Q: What does r2SCAN+rVV10 give for ZnZr2N3 (space group R3m, rhombohedral)?
A: The principal EFG component V_zz at Zn is -7.86 10²¹ V/m², the field-gradient asymmetry (V_xx − V_yy)/V_zz at the Zn nucleus is 0.00, the highest ⁶⁷Zn NQR transition frequency ν_NQR is 6.96 MHz and the ⁶⁷Zn quadrupolar coupling constant (C_Q) is 23.18 MHz.

Q: What does r2SCAN+rVV10 give for Hf2ZrZnN (space group Cmcm, orthorhombic)?
A: The principal EFG component V_zz at Zn is 6.27 10²¹ V/m², the field-gradient asymmetry (V_xx − V_yy)/V_zz at the Zn nucleus is 0.55, the highest ⁶⁷Zn NQR transition frequency ν_NQR is 5.26 MHz and the ⁶⁷Zn quadrupolar coupling constant (C_Q) is 18.48 MHz.

Q: What does r2SCAN+rVV10 give for ZnHfN2 (space group R-3m, rhombohedral)?
A: The principal EFG component V_zz at Zn is -23.05 10²¹ V/m², the field-gradient asymmetry (V_xx − V_yy)/V_zz at the Zn nucleus is 0.00, the highest ⁶⁷Zn NQR transition frequency ν_NQR is 20.40 MHz and the ⁶⁷Zn quadrupolar coupling constant (C_Q) is 68.00 MHz.